Simulation summary

When gaseous Ru(C6H6)(chd)⁻ (doublet, anion of: (benzene)(1,3-cyclohexadiene)ruthenium) is calculated with ωB97X-D3(BJ) (remark: more diffuse functions might bind the anion more; the ion is at best metastable), the q_Hirshfeld(Ru) is 0.35 e, the Hirshfeld charge on the benzene ligand is -0.67 e, the Hirshfeld charge on the 1,3-cyclohexadiene ligand is -0.68 e, the Hirshfeld spin population on the Ru atom is 0.15, the Hirshfeld spin population on the benzene ligand is 0.79 and the Hirshfeld spin population on the 1,3-cyclohexadiene ligand is 0.06. When gaseous Ru(CO)4(PMe3) (name: tetracarbonyl(trimethylphosphine)ruthenium) is calculated with ωB97X-D3(BJ), the q_Hirshfeld(Ru) is 0.11 e, the minimum Hirshfeld charge on a single CO ligand is -0.12 e, the highest net charge on an individual carbonyl ligand from Hirshfeld population analysis is -0.03 e and the Hirshfeld charge on the trimethylphosphine ligand is 0.30 e. When gaseous Ru(CO)4(SMe2)⁻ (doublet, in loosely held pieces, anion of: tetracarbonyl(dimethyl sulfide)ruthenium) is calculated with ωB97X-D3(BJ), the q_Hirshfeld(Ru) is 0.09 e and the Hirshfeld spin population on the Ru atom is 0.50. We ran ωB97X-D3(BJ) on gaseous Ru(CO)4(PH3)⁻ (doublet, anion of: tetracarbonyl(phosphine)ruthenium) (remark: the ion is at best metastable) and found that its q_Hirshfeld(Ru) is 0.08 e, its minimum Hirshfeld charge on a single CO ligand is -0.37 e, its highest net charge on an individual carbonyl ligand from Hirshfeld population analysis is -0.22 e, its sum of Hirshfeld atomic charges over the phosphine ligand is -0.02 e, its Hirshfeld spin population on the Ru atom is 0.21 and its lowest integrated Hirshfeld spin density on a single carbonyl ligand is 0.01. We ran ωB97X-D3(BJ) on gaseous RuCp(allyl)(CO) (name: (allyl)(carbonyl)(cyclopentadienyl)ruthenium) and found that its q_Hirshfeld(Ru) is 0.32 e, its cyclopentadienyl Hirshfeld charge q(Cp) is -0.06 e, its sum of Hirshfeld atomic charges over the allyl ligand is -0.16 e and its Hirshfeld (stockholder) charge of bound CO is -0.10 e. We ran ωB97X-D3(BJ) on gaseous Ru(allyl)Br⁻ (doublet, anion of: (allyl)bromoruthenium) and found that its q_Hirshfeld(Ru) is 0.09 e, its sum of Hirshfeld atomic charges over the allyl ligand is -0.57 e, its q_Hirshfeld(Br) is -0.52 e, its Hirshfeld spin population on the Ru atom is 1.00, its Hirshfeld spin population on the allyl ligand is -0.01 and its Hirshfeld spin population on the Br atom is 0.01. We ran ωB97X-D3(BJ) on gaseous RuF2(CO)2⁻ (doublet, anion of: dicarbonyldifluororuthenium) and found that its q_Hirshfeld(Ru) is 0.34 e, its Hirshfeld charge q(F) per atom is -0.46 e, its Hirshfeld fragment charge of each CO ligand is -0.21 e, its Hirshfeld spin population on the Ru atom is 1.00, its Hirshfeld spin density on each fluorine atom is 0.01 and its spin population of each coordinated CO from Hirshfeld analysis is -0.01. When gaseous RuH2F2⁻ (doublet, anion of: difluorodihydridoruthenium) is calculated with ωB97X-D3(BJ), the q_Hirshfeld(Ru) is 0.20 e, the Hirshfeld charge q(H) per atom is -0.14 e, the Hirshfeld charge q(F) per atom is -0.45 e, the Hirshfeld spin population on the Ru atom is 0.89, the Hirshfeld spin density on each hydrogen atom is 0.00 and the Hirshfeld spin density on each fluorine atom is 0.06. When gaseous RuBr3⁺ (triplet, cation of: ruthenium tribromide) is calculated with ωB97X-D3(BJ) (remark: a ground state's spin is unsure), the q_Hirshfeld(Ru) is 0.54 e, the Hirshfeld charge q(Br) per atom is 0.15 e, the Hirshfeld spin population on the Ru atom is 1.43 and the Hirshfeld spin density on each bromine atom is 0.19. When gaseous RuMeCl (name: chloro(methyl)ruthenium) is calculated with ωB97X-D3(BJ) (remark: a ground state's spin is unsure), the q_Hirshfeld(Ru) is 0.54 e, the sum of Hirshfeld atomic charges over the CH3 ligand is -0.21 e, the q_Hirshfeld(Cl) is -0.33 e, the Hirshfeld spin population on the Ru atom is 3.56, the Hirshfeld spin population of the methyl group is 0.21 and the Hirshfeld spin population on the Cl atom is 0.23. When gaseous Ru(C6H6)⁺ (doublet, cation of: (benzene)ruthenium) is calculated with ωB97X-D3(BJ), the q_Hirshfeld(Ru) is 0.56 e, the Hirshfeld charge on the benzene ligand is 0.44 e, the Hirshfeld spin population on the Ru atom is 0.91 and the Hirshfeld spin population on the benzene ligand is 0.09. When gaseous RuHCl⁺ (quartet, cation of: chlorohydridoruthenium) is calculated with ωB97X-D3(BJ), the q_Hirshfeld(Ru) is 0.89 e, the q_Hirshfeld(H) is 0.03 e, the q_Hirshfeld(Cl) is 0.08 e, the Hirshfeld spin population on the Ru atom is 2.58, the Hirshfeld spin population on the H atom is -0.03 and the Hirshfeld spin population on the Cl atom is 0.45. We ran ωB97X-D3(BJ) on gaseous RuO2Cl2 (name: dichlorodioxoruthenium) and found that its q_Hirshfeld(Ru) is 0.78 e, its Hirshfeld charge q(O) per atom is -0.24 e and its Hirshfeld charge q(Cl) per atom is -0.15 e. We ran ωB97X-D3(BJ) on gaseous Ru(CO)2(N2)⁻ (doublet, anion of: dicarbonyl(dinitrogen)ruthenium) and found that its q_Hirshfeld(Ru) is -0.12 e, its Hirshfeld fragment charge of each CO ligand is -0.33 e, its Hirshfeld charge on the dinitrogen ligand is -0.22 e, its Hirshfeld spin population on the Ru atom is 0.48, its lowest integrated Hirshfeld spin density on a single carbonyl ligand is 0.02 and its max. Hirshfeld spin population per carbonyl ligand is 0.18. We ran ωB97X-D3(BJ) on gaseous RuF2(NH2)⁺ (triplet, cation of: amidodifluororuthenium) and found that its q_Hirshfeld(Ru) is 1.04 e, its Hirshfeld charge q(F) per atom is -0.15 e, its Hirshfeld group charge q(NH2) of the amido ligand is 0.26 e, its Hirshfeld spin population on the Ru atom is 1.81, its Hirshfeld spin density on each fluorine atom is 0.15 and its spin population of the amido fragment from Hirshfeld analysis is -0.12. We ran ωB97X-D3(BJ) on gaseous RuOCl (name: chlorooxoruthenium) (remark: a ground state's spin is unsure) and found that its q_Hirshfeld(Ru) is 0.57 e, its q_Hirshfeld(O) is -0.31 e, its q_Hirshfeld(Cl) is -0.26 e, its Hirshfeld spin population on the Ru atom is 2.39, its Hirshfeld spin population on the O atom is 0.52 and its Hirshfeld spin population on the Cl atom is 0.09. When gaseous RuBr2⁻ (quartet, anion of: ruthenium dibromide) is calculated with ωB97X-D3(BJ), the q_Hirshfeld(Ru) is -0.06 e, the Hirshfeld charge q(Br) per atom is -0.47 e, the Hirshfeld spin population on the Ru atom is 2.75 and the Hirshfeld spin density on each bromine atom is 0.13. We ran ωB97X-D3(BJ) on gaseous Ru(CO)4(SMe2) (name: tetracarbonyl(dimethyl sulfide)ruthenium) and found that its q_Hirshfeld(Ru) is 0.12 e, its minimum Hirshfeld charge on a single CO ligand is -0.11 e, its highest net charge on an individual carbonyl ligand from Hirshfeld population analysis is -0.04 e and its Hirshfeld charge on the dimethyl sulfide ligand is 0.26 e. When gaseous RuEt(CO) (name: carbonyl(ethyl)ruthenium) is calculated with ωB97X-D3(BJ), the q_Hirshfeld(Ru) is 0.27 e, the Hirshfeld charge of the ethyl ligand is -0.09 e, the Hirshfeld (stockholder) charge of bound CO is -0.18 e, the Hirshfeld spin population on the Ru atom is 0.99, the Hirshfeld spin on the Et ligand is 0.01 and the Hirshfeld spin population on the carbonyl ligand is 0.00.